DFT results

When MoOF4 adsorbed on a full inhibitor layer of (dimethylamino)trimethylsilane (bound by SiMe3(NMe2) → SiC5H14N* + ½ H2; 2.0 per nm²), less one molecule per cell, on bare Mo(110) slab (lateral cell area: 1.54 nm²) is calculated with r2SCAN+rVV10, the shortest distance from the molecule's Mo to the surface's Mo is 2.47 Å.